At the r²SCAN level, Al3NP2 (P3m1, no. 156) (biaxially strained by +3% in the (0001) plane, cell otherwise fixed) shows an energy difference ΔE with respect to the unstrained lattice of 21.83 meV atom⁻¹ and an average in-plane normal stress (+ tensile, − compressive) of 6.560 GPa.
According to PET-OMAD-S (machine-learned potential), Al2PAs (R3m) (+3% uniaxial strain along [0001]) has an energy difference ΔE with respect to the unstrained lattice of 7.594 meV atom⁻¹ and a stress along the uniaxial loading direction (positive for tension) of 3.746 GPa.
According to LDA, ordered InP0.5As0.5 (I-42d, no. 122) (uniaxial strain ε = +1% along [001]) has an energy difference ΔE with respect to the unstrained lattice of 0.447 meV atom⁻¹ and a stress along the uniaxial loading direction (positive for tension) of 0.547 GPa.
At the GGA-PBE level, ordered Sn0.5Ge0.5Te (P4/mmm, no. 123) ((100) in-plane biaxial strain of -1%) shows an energy difference ΔE with respect to the unstrained lattice of 1.353 meV atom⁻¹ and an average in-plane normal stress (+ tensile, − compressive) of -0.791 GPa.